Calculated properties

formula & symmetry & method & remark & formation energy from the elements [eV/atom] & measured \\
\hline
LiNaAg$_{2}$Se$_{2}$ & No. 164 & HSE06 & - & -0.7 & - \\
MgPd$_{2}$Zn & No. 225 & PBEsol & - & -0.6 & - \\
K$_{2}$Mg$_{2}$AsSb & No. 99 & PBEsol & - & -0.6 & - \\
CsLuSe$_{2}$ & No. 194 & rMS-RPBEl & - & -1.6 & - \\
CaCuRuGe$_{2}$ & No. 119 & PET-OMat-S (machine-learned potential) & - & -0.4 & - \\
Sr$_{2}$CoRuFe$_{2}$Si$_{4}$ & No. 21 & MACE-MPA-0 (machine-learned potential) & - & -0.5 & - \\
MoCo & No. 51 & r²SCAN & - & 0.2 & - \\
CaRhSi$_{3}$ & No. 107 & LDA & - & -0.7 & - \\
ZrV2Al2 & P4/mbm & LDA & doubtful: it includes the strain energy of another functional's geometry & -0.1 & - \\
HgB$_{2}$C$_{8}$As$_{8}$ & No. 164 & optB86b-vdW & - & 1.3 & - \\
TiSnS4 & I-4 & PET-MAD-S 1.6+D3(BJ) (machine-learned potential) & - & -0.9 & - \\
Pb$_{5}$C$_{4}$Ge & No. 8 & r2SCAN+SOC & doubtful: it includes the strain energy of another functional's geometry & 1.3 & - \\
Mn$_{3}$Ni & No. 221 & optB88-vdW & doubtful: it includes the strain energy of another functional's geometry & 0.0 & - \\
Hf2PdAg & Fm-3m & BEEF-vdW & - & -0.2 & - \\
WMo2STe4Se & Cm & r2SCAN+rVV10 & - & -0.4 & - \\
SeO$_{2}$ & No. 46 & PBEsol & doubtful & -0.7 & SeO2 (tetragonal, P42/mbc): formation enthalpy -225.4 kJ/mol (298.15 K) \\
Li₂ZnGeS₂Se₂ & C2 & r²SCAN & - & -1.0 & - \\
MgPb$_{4}$SSe$_{4}$ & No. 160 & r²SCAN & - & -0.7 & - \\
CaMgPH & No. 166 & SevenNet-l3i5 (machine-learned potential) & - & -0.8 & - \\
Sc$_{2}$RuNi & No. 123 & r²SCAN & - & -0.6 & - \\
In4S4TeSe & Imm2 & LDA & - & -0.5 & - \\
La$_{2}$CoNiO$_{6}$ & No. 148 & r2SCAN+rVV10 & - & -2.6 & - \\
YLuVAsO$_{8}$ & No. 119 & mBEEF & - & -3.0 & - \\
Cs$_{2}$Ag$_{2}$HfSe$_{4}$ & No. 21 & MACE-MPA-0 (machine-learned potential) & - & -1.0 & - \\
Co$_{2}$Sn$_{2}$Si & No. 164 & PBEsol & - & -0.2 & - \\
LaLuS$_{3}$ & No. 62 & r2SCAN+D3(BJ)-ATM & - & -2.5 & - \\
Zn$_{6}$In$_{2}$N & No. 225 & r²SCAN & - & 0.2 & - \\
MgHfCoGa & No. 216 & r²SCAN & doubtful: a missing or small moment may come from starting with too little spin, or none & -0.2 & - \\
Co2NiGa & F-43m & r2SCAN+rVV10 & - & -0.1 & - \\
Ta$_{2}$Mn$_{3}$Si & No. 166 & PBEsol & - & -0.5 & - \\
Sr$_{4}$SnSe$_{5}$ & No. 166 & LDA & - & -1.9 & - \\
ScGaAlN$_{3}$ & No. 156 & PET-MAD-S 1.6 (machine-learned potential) & - & -1.3 & - \\